DFT results

At the PBEsol+DMFT level, GdNiMg4Ge2 (R-3m, No. 166) shows a largest screened d-shell local moment in the paramagnetic phase of 0.018 μ_B, a maximum equal-time d-shell moment of 0.751 μ_B and a mass enhancement factor of 1.019.
According to r2SCAN, Cu9Hg2Ge (P4/mmm) has an average volume per atom of 13.3 Å³ per atom.
According to HSE06+D3(BJ), W3ZrS7Te (P3m1, No. 156) (+1.6% biaxial strain in the (0001) plane) has a calculated E_g of 0.00 eV.
At the PBEsol level, La2Cu4GeSb3 (P-4m2, No. 115) shows a lowest zone-centre optic mode frequency (negative when imaginary) of -36.09 cm-1.
At the PBEsol level, LaSeI (Pnma, No. 62) (remark: doubtful: the result may have an error that comes from the set-up or the analysis) shows an average volume per atom of 39.9 Å³ per atom.
According to r2SCAN, ScPt5In2 (I4/mmm, No. 139) has a calculated E_g of 0.00 eV.
At the HSE06 level, MgNi4Zn3 (P4/mmm, No. 123) (on the lattice of MgPd4Zn3) shows an elastic constant C33 of 80.51 GPa, an elastic constant C44 of 46.19 GPa, a Poisson's ratio from the Hill-averaged bulk and shear moduli of 0.203, a polycrystalline longitudinal elastic wave velocity v_l of 3.975 km/s, a transverse wave speed c_T in a polycrystalline solid of 2.426 km/s and a Θ_D (elastic) of 327.1 K.
According to mBJ, thortveitite-type Sc2Ge2O7 has a calculated smallest valence-to-conduction band gap at the same k-point of 5.880 eV.